Computed values

Within optPBE-vdW, tetragonal intermetallic FeRh3Al2 (#123) (+3% uniaxial strain along [100]) is found to have a DOS within ~0.2 eV of E_F of 0.574 states/eV per atom, a spin polarization near the Fermi level of -62.14 %, a highest spin moment of any atom of 3.137 Bohr magnetons, a strain energy of 5.680 meV/atom and a uniaxial stress (+ tensile, − compressive) of 3.891 GPa.
Within hybrid DFT (HSE06), LuCo2BGe (I4mm) is found to have a DOS within ~0.2 eV of E_F of 0.282 states/eV per atom.
Within hybrid DFT (HSE06), monoclinic intermetallic Ta2Ru2NiCo3 (#12) is found to have a bulk modulus B_0 of 277 GPa.
Al5As4Sb (I-4) was studied in DFT (r2SCAN), where its calculated bandgap equals 1.68 eV.